Q: What does HISS give for interstitial H near the interface of nitrided SiO2 on Si(110) (9.4 Å into the Si from interface 1, bonded to 2 Si at charge +1, bonded to 1 Si at charge -1, Fermi level at the VBM of Si, against H2 molecules) (remark: one site in one model; not checked against measurements)?
A: The formation energy (charge +1) is 0.64 eV and the formation energy (charge 0) is 1.82 eV.

Q: What does rev-vdW-DF2 give for cyclo-CH₂CH₂CH₂CH₂CH₂CH adsorbed on Rh(100) (remark: this method missed its lab check)?
A: The formation energy (against CH4(g) and H2(g)) is 3.54 eV.

Q: What does RPBE//rev-vdW-DF2 give for CH₃CH₂O on the cymene-covered Ru(0001) surface (0.6 cymene nm⁻²) (1.59 nm² cell, cymene: p-cymene) (remark: the same calculation in rev-vdW-DF2 missed its lab check on clean surfaces)?
A: The formation energy (against CH4(g), H2O(g) and H2(g)) is 1.96 eV.